First-principles data

Calculations on Ga3AlSeTe5 (010) (space group Cm, no. 8) (8.3 Å thick) with HSE06 yield an ionization energy of 5.87 eV.
With PBEsol, we obtain for Sr2CaBN3 (110) (space group P4/mmm, no. 123) (5.2 Å thick) an ionization energy of 2.83 eV.
Calculations on the (100) surface of HgZnTe2 (space group Pna21) (3.8 Å film) with HISS yield an ionization energy of 5.91 eV.
Calculations on MgYAlGe2 (11-20) (space group P3m1, no. 156) (4.2 Å thick) with r2SCAN yield an ionization energy of 4.26 eV.
Calculations on the (101) facet of AgAlSe2 (silver aluminum selenide) (space group P42/m, no. 84) (12.9 Å thick) with r2SCAN yield an ionization energy of 6.11 eV.
With HSE06, we obtain for ScIn3GaN5 (100) (space group Imm2, no. 44) (3.4 Å thick) (remark: doubtful: the cells may differ in a second way, such as a distortion that only some of them made, so their differences needn't come from the stated change) an ionization energy of 5.33 eV.
Calculations on Ba2Ag2AsSb (11-20) (space group P-6m2, no. 187) (4.7 Å thick) with HISS yield an ionization energy of 3.94 eV.
Calculations on Ba2AuN (11-20) (space group R3m, no. 160) (4.0 Å thick) with PBEsol yield an ionization energy of 2.80 eV.
With N12, we obtain for RbTl2F7 (100) (space group Cmmm, no. 65) (10.3 Å thick) an ionization energy of 8.67 eV.
Calculations on the (010) surface of RaAg2SiSe4 (space group I222) (10.9 Å film) with HSE06 yield an ionization energy of 5.45 eV.
Calculations on InBiS2 (010) (space group P21/m, no. 11) (11.1 Å thick) with SG4 yield an ionization energy of 4.99 eV.
With WC, we obtain for the (11-20) surface of CsKNa2Te2 (space group P-3m1) (10.7 Å film) an ionization energy of 3.59 eV.